perturbation theory for the dielectric response (r²SCAN) predicts that Hg2SnSe4 (space group I-4) has an electronic dielectric constant used for the polaron calculation of 9.54.